First-principles data

* V at the Σ3 (112)[1-10] symmetric tilt grain boundary in bcc Mo, most stable site, one solute atom per 0.73 nm²: DFT-r2SCAN minimum V-Mo distance from the solute 2.69 angstrom, q$_{Bader}$ of the V solute 0.74 e, Voronoi volume of the V solute 15.4 Å^3